Calculated properties

PtCuSn₂ intermetallic (Pnnm) was studied in LDA (remark: doubtful: it includes the strain energy of another functional's geometry), where its formation enthalpy equals -0.4 eV per atom.